DFT results

The mean spectrum of 8 random O atoms in InGaZnO4 in the amorphous state (defect-free, melt-quenched sample 8, broadened by 1 eV, energy scale aligned to the experimental peak of ZnO) was studied in LAK with a full core hole on r2SCAN geometries (remark: such values missed their lab check; a learned potential made the glass), where its onset of the O K-edge absorption (where the cross-section reaches 0.25 Mb) equals 532.15 eV, its centroid of the O K-edge absorption (over 528 to 548 eV) equals 538.70 eV and its peak energy of the O K-edge absorption (the only peak) equals 534.5 eV.